{"compound": "(2×1) Si(001) with H termination everywhere else", "system": "band of the Si-H stretch of SiH bonded to three Si (2 modes per cell) at the reacting site after the step Cl* + H* → HCl(g) (with one atom from each of two neighbouring top atoms that aren't dimerised (SiH-Cl and SiH-H); each site atom also has an outer H), 2.4 nm² cell", "method": "r2SCAN+rVV10", "remark": "not checked against measurements; this method's intensities are noisy on Si and Ge, and weak ones by twofold or more; the product may have lower forms", "IIR per cell (E ⊥ surface) [km/mol]": 36}